DFT results

## wurtzite InN (space group P63mc), Pt on In's site
DD-RSH-CAM results
remark: a lower state may be missing; a further charge may be stable; this method missed its lab check
max. stable charge state q: 3 e

## rhombohedral BaTiO3 (space group R3m), Zr on Ba's site
r2SCAN with HSE06 band edges results
remark: a further charge may be stable
max. stable charge state q: 2 e
lowest thermodynamically stable charge state: 1 e